- tetragonal copper dialuminide (110) on top of cubic ruthenium diselenide (100): r2SCAN+rVV10 with HSE06 band edges (remark: this method failed a lab check: a barrier's change between two metals on one substrate) Schottky barrier Φ_n -0.13 eV, Schottky barrier Φ_p 1.35 eV
- trigonal tin diselenide (0001)/hexagonal zinc oxide (0001)A stack: r2SCAN+rVV10 W_sep 0.47 J/m^2, minimum atom–atom distance between film and substrate 2.82 Å, interface dipole potential 0.13 eV
- orthorhombic V3B4(001)/tetragonal digallium pentatelluride (121) stack: r2SCAN+rVV10 minimum atom–atom distance between film and substrate 2.43 Å, interface dipole potential -0.23 eV
- V3Si on BP(001): r2SCAN with HSE06 band edges (remark: this method failed a lab check: a barrier's change between two contacts on one III–V crystal; this method failed a lab check: a barrier's change between two nitrides or other such compounds on Si or Ge) Schottky barrier Φ_n 1.09 eV, Schottky barrier Φ_p 0.86 eV
- silicon(001)–Ru2Si interface, with segregated Te: r2SCAN with HSE06 band edges (remark: this method failed its lab check) Schottky barrier Φ_n 0.29 eV, Schottky barrier Φ_p 0.83 eV
- Nb3Lu/a-Al2O3 gate stack: r2SCAN with HSE06 band edges (remark: a learned potential made the glass; doubtful) Schottky barrier Φ_p 4.891 eV
- zinc selenide (110)–TiIr interface: r2SCAN with HSE06 band edges (remark: this method failed its lab check) Schottky barrier Φ_n 0.85 eV, Schottky barrier Φ_p 1.44 eV
- hexagonal technetium(0001)/rhombohedral yttrium oxyfluoride (0001) stack: r2SCAN+rVV10 minimum atom–atom distance between film and substrate 2.35 Å, interface dipole potential 1.06 eV
- Pm-3m ScPt(110) on I-42d CaGeN2(001): r2SCAN+rVV10 minimum atom–atom distance between film and substrate 1.97 Å, interface dipole potential 0.77 eV
- cubic actinium dihydride (111)/orthorhombic Cu2MgSiS4(010) stack: r2SCAN+rVV10 (remark: this method failed a lab check: work of separation) W_sep 0.97 J/m^2
- monoclinic scandium disilicate (010) deposited on cubic magnesium stannide (111): r2SCAN+rVV10 with HSE06 band edges hole barrier from Sc2Si2O7 into Mg2Sn -5.17 eV, electron barrier from Mg2Sn into Sc2Si2O7 1.18 eV
- AgMg(110) deposited on nickel disilicide (110): r2SCAN+rVV10 W_sep 1.95 J/m^2, W_ad (capped at 2γ_metal) 1.95 J/m^2, θ_c 37 deg, interfacial distance 2.23 Å
- diamond(110)–hafnium dihydride interface: r2SCAN with HSE06 band edges (remark: this method failed its lab check) Schottky barrier Φ_n 4.39 eV, Schottky barrier Φ_p 0.91 eV
- crystalline MgTi/a-Al2O3 gate stack: DFT (r2SCAN) (remark: a learned potential made the glass; this method failed its lab check) effective work function of the metal on the dielectric 3.382 eV
- H-terminated diamond(111)–tantalum diboride interface: r2SCAN with HSE06 band edges (remark: this method failed its lab check) Schottky barrier Φ_n 4.83 eV, Schottky barrier Φ_p 0.47 eV
- monolayer h-BN on NbS2: r2SCAN+rVV10 with HSE06 band edges Schottky barrier Φ_n 4.993 eV, Schottky barrier Φ_p 0.627 eV
- monoclinic indium tantalate (110)/orthorhombic scandium(III) sulfide (001) stack: r2SCAN+rVV10 W_sep 0.87 J/m^2, minimum atom–atom distance between film and substrate 2.03 Å, interface dipole potential 0.05 eV
- Ir on AlN(000-1): r2SCAN with HSE06 band edges (remark: this method failed its lab check) Schottky barrier Φ_n 3.19 eV, Schottky barrier Φ_p 2.42 eV
- hexagonal molybdenum phosphide (10-10) on top of cubic indium arsenide (110): r2SCAN+rVV10 with HSE06 band edges (remark: this method failed a lab check: a barrier's change between two metals on one substrate) Schottky barrier Φ_n -0.38 eV, Schottky barrier Φ_p 0.67 eV
- Al0.6875Ga0.3125N/AlN on Al0.5Ga0.5N(0001): HSE06+SOC (remark: this method failed a lab check: barrier for holes) hole barrier from Al0.6875Ga0.3125N into AlN 0.116 eV
- MoSi2(110)/Si(001) interface with Se substituted for Si, incorporated dose: 1.12x10^14 at/cm2: hybrid DFT (HSE06) (remark: an idealized interface; the same calculation in r2SCAN failed its lab check) Schottky barrier height for electrons, φ_Bn 0.37 eV, valence-band Schottky barrier 0.78 eV
- tetragonal molybdenum dioxide (101)/orthorhombic AlGaN2(100) [wurtzite (11-20)] stack: r2SCAN+rVV10 (remark: this method failed a lab check: work of separation) W_sep 2.92 J/m^2
- largely disordered LuNi/a-ZrO2 gate stack, with 2 O/nm² at the interface: r2SCAN with HSE06 band edges (remark: a learned potential made the glass; doubtful) Schottky barrier Φ_p 4.373 eV
- InGaAs2/a-La0.5Ta0.5O1.71N0.19 interface: r2SCAN with hybrid band edges (remark: a learned potential made the glass; this method failed its lab check) conduction band offset (La0.5Ta0.5O1.71N0.19 relative to InGaAs2) 2.532 eV, valence band offset (barrier for holes) 1.879 eV
- gold(001) deposited on lithium carbonate (001): r2SCAN+rVV10 with HSE06 band edges Schottky barrier Φ_n 4.25 eV
- P-43n Ag3PO4(110) on F-43m SiC(110): r2SCAN+rVV10 with HSE06 band edges hole barrier from Ag3PO4 into SiC -0.52 eV, electron barrier from SiC into Ag3PO4 -0.98 eV
- rhombohedral ZnPtF6(01-12)/hexagonal gallium nitride (10-10) stack: r2SCAN+rVV10 W_sep 0.94 J/m^2, minimum atom–atom distance between film and substrate 1.94 Å, interface dipole potential 1.91 eV
- Pm-3m KTaO3(110) on P42/mnm GeO2(110): r2SCAN+rVV10 W_sep 0.61 J/m^2, minimum atom–atom distance between film and substrate 1.86 Å, interface dipole potential -1.45 eV
- Ga2AsP(001)–silver interface: r2SCAN with HSE06 band edges (remark: this method failed a lab check: a barrier's change between two contacts on one III–V crystal; this method failed a lab check: a barrier's change between two nitrides or other such compounds on Si or Ge) Schottky barrier Φ_n 1.18 eV, Schottky barrier Φ_p 0.62 eV
- CdZnO (6.25% Cd)/MgZnO (31.25% Mg) heterostructure, (0001) orientation, at the in-plane lattice constant of GaN: HSE06+SOC (remark: this method failed a lab check: barrier for holes) hole barrier from Cd0.0625Zn0.9375O into Mg0.3125Zn0.6875O 0.286 eV
- hexagonal SrP(10-10)/orthorhombic gadolinium scandate (001) stack: r2SCAN+rVV10 W_sep 1.56 J/m^2, minimum atom–atom distance between film and substrate 2.47 Å
- Fm-3m Ir(111) on P-3m1 HfS2(0001): r2SCAN+rVV10 (remark: this method failed a lab check: work of separation) W_sep 1.11 J/m^2